Formula; Space group; System; Functional; Net spin moment of the cell [μB]; Largest spin moment on one atom [μB]
ScHO2; Cmc21; N substituting for O (3-fold site), 25% N; rev-vdW-DF2; 1; 0.571